According to r²SCAN+rVV10, single Ni atom on unsupported 1H-phase MoSe2 monolayer with one Mo atom removed (where it lands, in a periodic sheet of 80 atoms) has an energy of the highest occupied state referenced to the atom-side vacuum level of -5.25 eV and a lowest unoccupied level relative to vacuum on the atom side of -4.68 eV.
According to r2SCAN meta-GGA, interstitial hydrogen in low-density amorphous InGaZnO4 (5.53 g/cm³) (168-atom sample no. 6) (remark: a learned potential made the glass; not checked against measurements) has a mean energy over all O sites relative to the most stable form found, charge +1 of 0.81 eV and a root-mean-square deviation of the site energy from its mean over all O sites, q = +1 of 0.34 eV.
At the transition-state theory on r²SCAN+rVV10 level, the reaction O-H* + GeH4 → O-GeH3* + H2 on a-SiO2 in the dried state (surface concentration of free OH: 1.4/nm²) with Si sites that are strained and exposed (1.45 nm² cell, gas at 10 Pa) (remark: this method missed its lab check on sticking probabilities; one patch of a glass that a learned potential made; the slab has a lower form; with estimated vibrations) shows a log10 of the frequency factor for reaction of the adsorbed molecule in s⁻¹ at 250 °C of 11.0 and a common logarithm of the forward reaction rate coefficient (per second, from the adsorbed state) at 250 °C of -6.5.
According to transition-state theory on rev-vdW-DF2//r²SCAN+rVV10, the reaction O-H* + MoOF4 → O-MoOF3* + HF at a full inhibitor layer of acetylacetone (enol) (bound by Hacac + OH* → C5H7O2* + H2O; 3.6 per nm²), less one molecule per cell, on amorphous Al2O3 with 7.2 OH per nm² (1.11 nm² cell, gas at 10 Pa) (remark: not checked against measurements; from a constrained structure, not a true saddle; one patch of a glass that a learned potential made; the slab has a lower form; the top may be a constrained point on the way into the layer; with estimated vibrations) has a log10(net TOF / s⁻¹) at 250 °C, without competing reactions of 1.3, a log10(net TOF / s⁻¹) at 400 °C, without competing reactions of 0.8 and a log10(net TOF / s⁻¹) at 550 °C, without competing reactions of 0.5.
At the transition-state theory on ωB97M-V//r²SCAN+rVV10 level, the reaction [C2H4S2]H* + HfCl4 → [C2H4S2]HfCl3* + HCl at a full inhibitor layer of 1,2-ethanedithiol (bound by ethanedithiol + NH2* → C2H5S2* + NH3; 3.4 per nm²), less one molecule per cell, on a-Si3N4 with 4.3 NH2/nm² and 4.3 NH/nm² (1.16 nm² cell, gas at 10 Pa) (remark: not checked against measurements; its edge-sharing tetrahedra may be unusually reactive; one patch of a glass that a learned potential made; the reference layer relaxed to a lower form; the slab has a lower form; with estimated vibrations) shows a k_B T² d ln k_des/dT for the gaseous product at 250 °C of 0.51 eV and a log10 of the rate coefficient for desorption of the gaseous product in s⁻¹ at 250 °C of 10.8.
According to LDA + Kubo-Greenwood on PBEsol geometries, a random distribution of Si on the Ta sublattice of cubic Ta (Im-3m) (3.0 per 100 lattice sites, atoms at rest, averaged over directions) (remark: not checked against measurements) has a residual electrical resistivity of 15.6 micro-ohm cm and a residual resistivity per unit defect concentration of 5.2 μΩ cm per % of sites.
According to transition-state theory on HSE06-D3(BJ)//r²SCAN+rVV10, the reaction BuSH → SBu* + H* (by S-H scission, opening one of the surface's Si-Si bonds; BuSH = butanethiol) on Si(100)-2×1 fully covered by H–Si–Si–NH2 dimers with the same orientation along the row (1.18 nm² cell, gas at 10 Pa) (remark: r2SCAN+rVV10 missed its lab check on sticking probabilities; with estimated vibrations) has a common logarithm of the forward reaction rate coefficient (per second, from the adsorbed state) at 250 °C of -5.3.
According to r²SCAN-D4//ωB97X-D3(BJ), gaseous SeO2 (name: selenium dioxide) (remark: not checked against measurements) has an AIE of 11.48 eV, a vertical electron affinity of 1.60 eV and a first VDE of the corresponding monoanion of 2.00 eV.